{"formula": "Pd2PTe3", "sg": "P-3m1", "xc": "rev-vdW-DF2", "D(E) averaged from about 0.4 eV below to about 0.4 eV above EF [states/eV per atom]": 0.391}
{"formula": "trigonal CsAgPtF₆", "sg": "P312", "xc": "GGA-PBEsol", "remark": "without LO-TO splitting", "highest Γ-point phonon frequency [1/cm]": 566}
{"formula": "cubic NbNi₅", "sg": "F4̄3m", "xc": "r²SCAN", "D(E) averaged from about 0.2 eV below to about 0.2 eV above EF [states/eV per atom]": 0.718}
{"formula": "cubic BaSrScFeO₆", "sg": "F4̄3m", "xc": "HSE", "remark": "not the ground state", "calculated VBM–CBM gap [eV]": 1.92}
{"formula": "trigonal Si₆C₅Sn", "sg": "P3m1", "case": "at a pressure of 1.5 GPa", "xc": "rev-vdW-DF2", "D(E) averaged from about 0.4 eV below to about 0.4 eV above EF [states/eV per atom]": 0.246}
{"formula": "trigonal Ti₃TaAl₂N₂", "sg": "P3̄m1", "case": "P3̄m1-ordered, unlike-pair fraction 17%", "xc": "PET-OMat-S (machine-learned potential)", "Voigt–Reuss–Hill shear modulus [GPa]": 107.5, "Hill Young's modulus EH [GPa]": 262.6, "maximum phonon frequency at Γ (simulation cell) [1/cm]": 587.5, "ΔE vs. P3m1 order [meV/atom]": 0.862, "ν_VRH": 0.222, "polycrystalline P-wave velocity [km/s]": 6.931}
{"formula": "tetragonal ordered LaAs₀.₅Sb₀.₃₇₅P₀.₁₂₅", "sg": "I4/mmm", "case": "uniaxially strained by +4.5% along [001], zero transverse strain", "xc": "HSE", "calculated VBM–CBM gap [eV]": 0.00}
{"formula": "tetragonal RuTi₃Al₄", "sg": "P4/mmm", "case": "in the RuCu₃Al₄ lattice", "xc": "GGA-PBEsol", "D(E) averaged from about 0.2 eV below to about 0.2 eV above EF [states/eV per atom]": 0.821, "second-order elastic constant C11 [GPa]": 373.7, "second-order elastic constant C12 [GPa]": 93.52, "second-order elastic constant C13 [GPa]": 256.2, "second-order elastic constant C33 [GPa]": 235.7, "second-order elastic constant C44 [GPa]": 147.1}